First-principles data

## β-Si3N4, C(Si)–C(Si) complex, net spin 0 μB at charge 0 and 1 μB at charge -1, in a metastable form at charge -1
DD-r2SCAN results
remark: one charge is never the lowest (negative U); the pair isn't bound at some charges; such values missed their lab check
Franck–Condon shift dFC in charge state 0, from the geometry of charge state -1: 1.22 eV
mean number of phonons emitted (Huang–Rhys factor) on relaxing in charge state 0 from the charge -1 geometry: 12
ħΩ (charge 0, 0/-1 configuration coordinate): 93 meV
Franck–Condon shift dFC in charge state -1, from the geometry of charge state 0: 0.86 eV
mean number of phonons emitted (Huang–Rhys factor) on relaxing in charge state -1 from the charge 0 geometry: 9.7
ħΩ (charge -1, 0/-1 configuration coordinate): 80 meV

## α-Al2O3, Ge(Al)–V(O) complex, net spin 0 μB at charge +3 and 1 μB at charge +2, in a metastable form at charge +3
DFT (r2SCAN) results
remark: one charge is never the lowest (negative U); the pair isn't bound at some charges; such values missed their lab check
Franck–Condon shift dFC in charge state +3, from the geometry of charge state +2: 1.55 eV
mean number of phonons emitted (Huang–Rhys factor) on relaxing in charge state +3 from the charge +2 geometry: 35
ħΩ (charge +3, +3/+2 configuration coordinate): 37 meV
Franck–Condon shift dFC in charge state +2, from the geometry of charge state +3: 1.69 eV
mean number of phonons emitted (Huang–Rhys factor) on relaxing in charge state +2 from the charge +3 geometry: 38
ħΩ (charge +2, +3/+2 configuration coordinate): 38 meV